We ran r2SCAN meta-GGA on Ti2V2C3 in C2/m and found that its avg. Bader vol. (Ti) is 9.0 Å3, its avg. Bader vol. (V) is 10.6 Å3 and its avg. Bader vol. (C) is 12.1 Å3.
We ran r2SCAN meta-GGA on Sr2PdAuGa4 in Amm2 and found that its avg. Bader vol. (Sr) is 19.8 Å3, its avg. Bader vol. (Pd) is 23.1 Å3, its avg. Bader vol. (Au) is 26.5 Å3 and its avg. Bader vol. (Ga) is 22.0 Å3.
When MoBe22 in Fd-3m is calculated with r2SCAN meta-GGA, the avg. Bader vol. (Mo) is 29.3 Å3 and the avg. Bader vol. (Be) is 5.1 Å3.
We ran r2SCAN meta-GGA on LaScPt2Zn2 in P-3m1 and found that its avg. Bader vol. (La) is 22.3 Å3, its avg. Bader vol. (Sc) is 10.7 Å3, its avg. Bader vol. (Pt) is 27.2 Å3 and its avg. Bader vol. (Zn) is 15.3 Å3.
We ran r2SCAN meta-GGA on NiAuIn4 in P4/mmm and found that its avg. Bader vol. (Ni) is 16.5 Å3, its avg. Bader vol. (Au) is 26.1 Å3 and its avg. Bader vol. (In) is 21.6 Å3.
When Sc2MnAg in P4/mmm is calculated with r2SCAN meta-GGA, the avg. Bader vol. (Sc) is 12.6 Å3, the avg. Bader vol. (Mn) is 25.3 Å3 and the avg. Bader vol. (Ag) is 28.0 Å3.
When MgIn2Al in P4mm is calculated with r2SCAN meta-GGA, the avg. Bader vol. (Mg) is 7.6 Å3, the avg. Bader vol. (In) is 27.4 Å3 and the avg. Bader vol. (Al) is 26.7 Å3.
We ran r2SCAN+U on Cu5Mn2O10 in P-1 and found that its avg. Bader vol. (Cu) is 10.6 Å3, its avg. Bader vol. (Mn) is 7.6 Å3 and its avg. Bader vol. (O) is 13.1 Å3.